Calculated properties

When LuF3 (P-3m1) is calculated with DFT-HSE06, the calculated smallest direct gap is 9.573 eV.
When a Cl-for-Se substitution (site 1 of 6) in WNbSSe<sub>3</sub> (#6) (8.33% Cl doping) is calculated with r2SCAN+rVV10 (remark: doubtful), the density of states within about 0.4 eV of the Fermi level is 0.362 states/eV per atom.